{"compound": "Sr2Ag2Al", "space_group": "Immm", "method": "DFT (r2SCAN)", "volume [Å³ per atom]": 27.2}
{"compound": "tetragonal Si13C", "space_group": "I-4m2, #119", "method": "PET-OMat-S (machine-learned potential)", "volume [Å³ per atom]": 18.8}
{"compound": "hexagonal AgPdLa2Ge2", "space_group": "P-6m2, #187", "method": "MACE-MPA-0 (machine-learned potential)", "volume [Å³ per atom]": 24.2}
{"compound": "tetragonal VGe2", "space_group": "I4/mmm, #139", "method": "DFT (PBEsol)", "volume [Å³ per atom]": 14.3}
{"compound": "monoclinic SnCu4SiS6", "space_group": "Cm, #8", "method": "DFT (r2SCAN)", "volume [Å³ per atom]": 18.7}
{"compound": "CaAg4Au", "space_group": "R3m", "method": "hybrid DFT (HSE06)", "volume [Å³ per atom]": 20.4}
{"compound": "monoclinic GaBr2", "space_group": "C2/m, #12", "method": "HSE06+D3(BJ)", "volume [Å³ per atom]": 31.2}
{"compound": "monoclinic SnAu2MgSSe3", "space_group": "Cm, #8", "method": "DFT (PBEsol)", "volume [Å³ per atom]": 25.3}
{"compound": "triclinic SnHf2S5Te", "space_group": "P1, #1", "method": "rVV10", "volume [Å³ per atom]": 25.3}
{"compound": "monoclinic LaSe2", "space_group": "C2/m, #12", "method": "HISS", "volume [Å³ per atom]": 29.6}
{"compound": "rhombohedral VSr3PO8", "space_group": "R3m, #160", "system": "under 10 GPa pressure", "method": "PET-OMAD-S (machine-learned potential)", "volume [Å³ per atom]": 12.1}
{"compound": "Sc5GaN6", "space_group": "P2/m", "method": "PET-OMAD-S (machine-learned potential)", "volume [Å³ per atom]": 10.9}
{"compound": "monoclinic MoWSe4", "space_group": "Cm, #8", "method": "PET-OMAD-S+D3(BJ) (machine-learned potential)", "volume [Å³ per atom]": 18.7}
{"compound": "hexagonal Mo3Ti3Ge2Si", "space_group": "P-62m, #189", "system": "under uniaxial strain of -1% in the [0001] direction", "method": "DFT (PBEsol)", "volume [Å³ per atom]": 15.0}
{"compound": "W3Mo2C5", "space_group": "P-6m2", "method": "optB86b-vdW", "volume [Å³ per atom]": 10.4}
{"compound": "tetragonal GaAlPt2Ge2", "space_group": "P-4m2, #115", "method": "hybrid DFT (HSE06)", "volume [Å³ per atom]": 17.5}